Simulation summary

rutile SnO2, complex formed by an oxygen vacancy defect and nitrogen on the oxygen site, charge +2, spin 1/2, about C2v symmetry, nucleus: Sn with 4 O at 1.96 to 2.04 Å and 1 N at 2.07 Å, 2.07 Å from the atom with the most spin, mean of 2 alike by HSE06 (remark: the isotropic part lacks core polarization) → Fermi contact term of the ¹¹⁹Sn hyperfine interaction 440 MHz, axial hyperfine parameter b(¹¹⁹Sn) in A∥ = a + 2b 10.6 MHz